First-principles data

Task: estimate the r2SCAN result for an O vacancy near the interface of monoclinic HfO2(001) on amorphous SiO2 (2.2 Å into the amorphous SiO2 from interface 1, total charge 0, reaction: among the atoms of Si-Si + NH3, a step that breaks Si-Si and N-H and forms Hf-O, Hf-N, Hf-O, Si-O and Si-H) (remark: one path at one site in one model; a more direct path may be much lower; not checked against measurements).
Answer: forward barrier 0.79 eV and reverse barrier 3.05 eV

Q: What does RPBE give for a near-interface As dangling-bond trap with Al, Ga and In back bonds (one of each) for Al₂O₃ on As-terminated In₀.₅Ga₀.₅As(001) (1.0 Å into the In0.5Ga0.5As from interface 2, the lower As-terminated (001) face of In0.5Ga0.5As against Al2O3, total charge 0, reaction: As• + H2S → As-SH + H) (remark: one path at one site in one model; the released atom ends up bonded, not free; an end point may not be fully relaxed; more than one step, with one saddle converged; the path dips below its start; HSE06 and r2SCAN have different tops; not checked against measurements)?
A: The forward barrier is 0.63 eV.

Task: estimate the HSE06 result for a Si dangling bond (backed by two Si and one Ge, a centre of the Pb family) near the interface of SiO₂/Si₀.₇₅Ge₀.₂₅(001) strained to Si (0.9 Å into the Si0.75Ge0.25 from interface 1, total charge 0, reaction: Si-H + H2S → Si-SH + H2) (remark: one path at one site in one model; the reactants have a lower arrangement; not checked against measurements).
Answer: forward barrier 1.23 eV

Task: estimate the RPBE result for a Si dangling bond (backed by two Si and one O) near the interface of HfSiO4 on Si(001) (0.7 Å into the Si from interface 1, the upper (001) face of Si against HfSiO4, total charge 0, reaction: Si-H → bare Si + H in a nearby bond) (remark: one path at one site in one model; the same calculation in HSE06 missed its lab check).
Answer: forward barrier 2.66 eV, reverse barrier 0.78 eV and reaction energy (final less initial state) 1.88 eV